Computed values

| Crystal | Case | Method | Cadmium–chlorine bond length [Å] |
|---|---|---|---|
| aqueous species CdCl4²⁻ | tetrahedrally coordinated, S = 0 state | B3LYP-D4/C-PCM with no outer waters | 2.521 |